First-principles data

According to r2SCAN+rVV10, the reaction Si-Si + HCl → Si-Cl + H-Si of one molecule with one Si-Si bond in SiN:H (Si-rich, amorphous, H content 13 at.%, model Si$_{52}$N$_{56}$H$_{16}$) (at one 2.43 Å bond picked for a low transition state, with the attacked Si bonded to 1 H, 2 N and 1 Si, and the leaving Si to 3 N and 1 Si at angles of 91°, 98° and 145° to the bond) (remark: not checked against measurements; the glass is a bond-switching model) has an initial-state energy (molecule next to the bond) referenced to the free gas and the bare glass of -0.46 eV.